Relaxed structures from a DFT study of these cases:
- bulk wurtzite Ga0.67Sc0.33N; ordered alloy with zigzag chains of the rarer cation, stress-free
- bulk CsCl-type NiAl; stress-free
- a shorted capacitor of wurtzite Ga0.67Sc0.33N (0001) between Al-ended NiAl(001) electrodes; 8 cation planes thick, ordered alloy with zigzag chains of the rarer cation, CsCl-type NiAl strained to fit the film, abrupt single-domain model

They can include metastable forms, forms that only their symmetry keeps from distorting, and reference structures, such as a clean host or a free molecule. Many lattices were held, and may come from another functional. Learned potentials proposed many of the starting structures, and made any amorphous part.

A periodic stack of film and electrode (40 Al, 48 Ga, 72 N, 30 Ni and 24 Sc atoms), relaxed in r2SCAN+rVV10 with its third lattice vector free:
214
Lattice="5.7246 0 0 -2.8623 14.8743 0 -0.0357 1.4421 31.7847" pbc="T T T"
N 2.918 1.718 1.902
N 0.053 3.231 1.873
N 2.754 4.961 1.908
N 0.056 6.696 1.868
N 2.919 8.205 1.896
N 2.997 11.711 1.927
N 0.135 13.087 1.927
N -0.044 9.891 2.047
N 2.819 14.909 2.05
Ga 1.894 3.274 2.517
Sc -0.934 4.964 2.493
Ga 1.897 6.651 2.515
Sc 1.993 9.966 2.546
Ga 4.769 1.702 2.557
Ga -0.956 8.224 2.553
Ga -0.902 11.583 2.58
Ga 1.961 13.216 2.582
Sc -0.869 14.831 2.55
N 4.702 1.768 4.49
N 1.841 3.214 4.464
N 1.841 6.702 4.462
N -1.023 8.149 4.487
N -0.989 11.661 4.517
N 1.874 13.13 4.519
N -0.882 4.958 4.596
N 2.015 9.923 4.641
N -0.847 14.866 4.645
Ga 0.006 3.283 5.143
Sc 2.806 4.958 5.121
Ga 0.007 6.633 5.141
Ga 2.87 8.215 5.148
Sc -0.037 9.897 5.114
Sc 2.825 14.894 5.116
Ga 2.871 1.699 5.151
Ga 2.9 11.61 5.172
Ga 0.038 13.179 5.174
N 2.946 1.761 7.088
N 0.084 3.208 7.083
N 0.086 6.703 7.081
N 2.948 8.149 7.086
N 2.961 11.671 7.106
N 0.098 13.113 7.107
N 2.789 4.955 7.215
N -0.068 9.905 7.214
N 2.793 14.88 7.215
Sc -0.89 4.956 7.71
Sc 1.983 9.911 7.693
Sc -0.881 14.873 7.694
Ga 4.779 1.689 7.753
Ga 1.915 3.271 7.757
Ga 1.916 6.64 7.757
Ga -0.943 8.221 7.751
Ga -0.931 11.594 7.761
Ga 1.932 13.189 7.761
N 4.719 1.754 9.689
N 1.857 3.202 9.692
N 1.858 6.707 9.692
N -1.004 8.157 9.687
N -0.994 11.663 9.697
N 1.868 13.121 9.697
N -0.852 4.956 9.809
N 2.019 9.911 9.793
N -0.844 14.872 9.793
Ga 2.885 1.677 10.349
Ga 0.022 3.271 10.349
Sc 2.829 4.955 10.314
Ga 0.023 6.64 10.349
Ga 2.886 8.23 10.348
Sc -0.023 9.908 10.302
Ga 2.891 11.592 10.345
Ga 0.029 13.193 10.346
Sc 2.839 14.876 10.302
N 2.953 1.746 12.286
N 0.093 3.203 12.281
N 0.093 6.711 12.281
N 2.955 8.167 12.285
N 2.955 11.66 12.281
N 0.093 13.129 12.281
N 2.801 4.957 12.417
N -0.053 9.911 12.405
N 2.809 14.877 12.405
Ga 4.79 1.689 12.942
Ga 1.924 3.266 12.945
Sc 4.854 4.957 12.902
Ga 1.924 6.65 12.945
Ga -0.934 8.227 12.944
Sc 1.986 9.914 12.92
Ga -0.929 11.602 12.928
Ga 1.933 13.186 12.931
Sc -0.878 14.874 12.923
N 4.719 1.76 14.879
N 1.85 3.195 14.881
N 1.85 6.717 14.881
N -1.007 8.151 14.881
N -0.996 11.673 14.86
N 1.867 13.113 14.862
N -0.831 4.956 14.996
N 2.011 9.911 15.029
N -0.853 14.875 15.033
Ga 2.892 1.698 15.547
Sc 2.836 4.955 15.461
Ga 2.89 8.215 15.549
Sc -0.05 9.914 15.487
Ga 2.902 11.606 15.528
Ga 0.039 13.178 15.53
Sc 2.811 14.873 15.492
Ga 0.022 3.271 15.562
Ga 0.025 6.64 15.563
N 2.959 1.75 17.487
N 0.086 3.207 17.511
N 2.824 4.95 17.528
N 0.084 6.701 17.51
N 2.956 8.156 17.49
N 2.988 11.655 17.456
N 0.126 13.13 17.457
N -0.06 9.933 17.577
N 2.8 14.855 17.586
Sc 1.982 9.92 18.015
Sc -0.881 14.866 18.013
Sc 4.811 4.955 18.146
Ga 4.785 1.667 18.236
Ga 1.956 3.287 18.2
Ga 1.955 6.613 18.196
Ga -0.937 8.245 18.234
Ga -0.909 11.627 18.21
Ga 1.951 13.154 18.21
Al -1.077 12.349 20.742
Al 1.782 12.414 20.742
Al 1.799 3.333 20.769
Al 4.616 3.253 20.807
Al 1.797 6.497 20.767
Al 4.607 6.578 20.81
Al -1.113 9.347 20.783
Al 1.75 15.373 20.799
Al 1.806 9.373 20.912
Al -1.057 15.344 20.92
Ni 0.338 4.909 22.025
Ni 3.211 4.903 22.133
Ni 0.346 10.902 22.199
Ni 3.229 10.945 22.226
Ni 3.201 13.846 22.229
Ni 0.358 1.902 22.32
Ni 0.348 7.932 22.308
Ni 3.2 7.909 22.345
Ni 0.366 13.814 22.256
Ni 3.201 1.932 22.361
Al 1.765 6.358 23.544
Al 4.651 3.446 23.577
Al 1.765 3.463 23.574
Al 4.651 6.364 23.56
Al -1.087 9.447 23.598
Al 1.781 9.447 23.628
Al -1.077 12.379 23.619
Al 1.788 12.366 23.618
Al 1.783 15.301 23.649
Al -1.077 15.287 23.666
Ni 0.34 4.893 24.997
Ni 3.212 4.89 24.989
Ni 0.331 7.917 24.995
Ni 3.217 7.915 24.993
Ni 0.366 1.938 25.061
Ni 3.202 1.949 25.058
Ni 0.358 10.911 25.065
Ni 3.21 10.911 25.068
Ni 0.362 13.832 25.096
Ni 3.215 13.83 25.096
Al 1.776 6.407 26.262
Al 4.63 6.402 26.322
Al 1.774 3.445 26.409
Al 4.649 3.41 26.377
Al -1.074 9.422 26.377
Al 1.773 9.383 26.399
Al -1.064 12.35 26.467
Al 1.778 12.353 26.485
Al -1.081 15.342 26.47
Al 1.795 15.352 26.457
Ni 0.266 4.936 27.741
Ni 3.275 4.913 27.744
Ni 0.27 7.883 27.72
Ni 3.28 7.911 27.718
Ni 3.217 2.004 27.816
Ni 3.215 10.816 27.825
Ni 3.227 13.809 27.838
Ni 0.363 13.893 27.84
Ni 0.354 1.98 27.9
Ni 0.354 10.84 27.907
Al 1.779 6.417 28.822
Al 4.616 3.376 29.187
Al 1.732 3.733 29.187
Al 4.668 6.414 29.184
Al 1.735 9.094 29.175
Al -1.111 9.437 29.183
Al -1.031 12.577 29.232
Al 1.835 15.115 29.232
Al 1.849 12.053 29.302
Al -1.014 15.64 29.298
N 1.76 4.492 30.992
N 1.765 8.31 30.976
N 4.622 3.24 31.065
N -0.92 6.406 31.125
N -1.099 9.569 31.061
N -0.975 12.99 31.109
N 1.886 14.695 31.11
N 1.993 11.541 31.187
N -0.871 16.143 31.186
Sc 2.741 6.399 31.59
Sc -0.022 1.545 31.72
Ga -0.054 4.728 31.713
Ga -0.05 8.081 31.707
Ga 2.836 9.78 31.745
Sc -0.021 11.265 31.717
Ga 2.831 3.026 31.751
Ga 2.926 13.15 31.78
Ga 0.063 14.535 31.779
